First-principles data

r2SCAN meta-GGA predicts that RhFeTi₂ (space group Fm3̄m, No. 225) has a DOS within ~0.4 eV of E_F of 0.659 states/eV per atom, a spin polarization near the Fermi level of 32.25 % and a maximum local spin moment of 1.643 μ_B. HSE06 hybrid DFT gives WVTa₄ (space group Pmmm, No. 47) (1/1 superlattice) a DOS within ~0.4 eV of E_F of 0.963 states/eV per atom. WC predicts that rock salt MnSe (remark: not the ground state) has a DOS within ~0.4 eV of E_F of 0.650 states/eV per atom, a spin polarization near the Fermi level of -29.67 % and a maximum local spin moment of 3.878 μ_B. r2SCAN meta-GGA gives NiGdGe (space group P6₃/mmc, No. 194) a DOS within ~0.4 eV of E_F of 0.724 states/eV per atom, a spin polarization near the Fermi level of -7.51 % and a maximum local spin moment of 6.822 μ_B. r2SCAN meta-GGA gives SnInRu (space group P4/nbm, No. 125) (2/2 superlattice) a DOS within ~0.4 eV of E_F of 0.522 states/eV per atom. DFT (PBEsol) predicts that RhNiY₂ (space group Pmmn, No. 59) (2/2 superlattice) has a DOS within ~0.4 eV of E_F of 0.507 states/eV per atom, a G_Hill of 31.03 GPa, an isotropic Young's modulus in the Voigt–Reuss–Hill (VRH) scheme of 83.53 GPa, a ν (Hill average) of 0.346, an aggregate compressional wave velocity V_P of 4.429 km s⁻¹ and a polycrystalline shear wave velocity of 2.150 km s⁻¹. DFT-LDA gives TlInSn2Bi2 (space group Pm) (2 + 2 superlattice) a DOS within ~0.4 eV of E_F of 0.502 states/eV per atom. WC predicts that Cr₄TaHf (space group F4̄3m, No. 216) has a DOS within ~0.4 eV of E_F of 0.753 states/eV per atom. vdW-DF-cx gives AuPdTi (space group Cmmm, No. 65) (1/1 superlattice) a DOS within ~0.4 eV of E_F of 0.548 states/eV per atom. DFT (PBEsol) gives AgPtIr₂W₄ (space group Pmm2, No. 25) a DOS within ~0.4 eV of E_F of 0.536 states/eV per atom. MGGAC predicts that Ni₃CoS₄ (space group P4̄3m, No. 215) has a DOS within ~0.4 eV of E_F of 0.599 states/eV per atom, a spin polarization near the Fermi level of 41.82 % and a maximum local spin moment of 1.699 μ_B. r2SCAN meta-GGA gives NbPd2 (space group Immm) a DOS within ~0.4 eV of E_F of 0.602 states/eV per atom. HSE06 hybrid DFT predicts that Al₃CuAg₂WMo (space group Pm, No. 6) (2/2 superlattice) (remark: doubtful: the average over energy may be far from the value at the Fermi level itself, and can even change the other way) has a DOS within ~0.4 eV of E_F of 0.390 states/eV per atom. DFT (PBEsol) predicts that YLaC₄ (space group P4/mmm, No. 123) (1/1 superlattice) has a DOS within ~0.4 eV of E_F of 0.304 states/eV per atom. HSE06 hybrid DFT predicts that AlZrHf (space group C2/m, No. 12) (2/2 superlattice) has a DOS within ~0.4 eV of E_F of 0.603 states/eV per atom. DFT (PBEsol) gives Ni₃Cu₃Mo₂ (space group P6̄m2, No. 187) a DOS within ~0.4 eV of E_F of 1.143 states/eV per atom. r²SCAN-L gives Zr2NbVC2N2 (space group Pmm2) (1 + 1 superlattice) a DOS within ~0.4 eV of E_F of 0.423 states/eV per atom. r²SCAN+rVV10 gives Rh₃Co₃V₂ (space group R3̄m, No. 166) (1/1 superlattice) a DOS within ~0.4 eV of E_F of 0.797 states/eV per atom. v2-sregTM gives InTi₂Hf₂ (space group Pmmn, No. 59) (2/2 superlattice) a DOS within ~0.4 eV of E_F of 1.133 states/eV per atom. DFT-LDA predicts that Cu₂SiGeAs₂S₂ (space group R3m, No. 160) (1/1 superlattice) has a DOS within ~0.4 eV of E_F of 0.083 states/eV per atom. DFT (PBEsol) predicts that In₄Sr₃BaAs₂P₂ (space group I4mm, No. 107) (1/1 superlattice) has a DOS within ~0.4 eV of E_F of 0.329 states/eV per atom. DFT (PBEsol) gives TaBaO₃ (space group Pm3̄m, No. 221) a DOS within ~0.4 eV of E_F of 0.229 states/eV per atom. HSE06 hybrid DFT predicts that Nb₃Te (space group Pm3̄n, No. 223) has a DOS within ~0.4 eV of E_F of 0.406 states/eV per atom. DFT-LDA gives Ir3SiGe (space group P2/m) (1 + 1 superlattice) a DOS within ~0.4 eV of E_F of 0.250 states/eV per atom.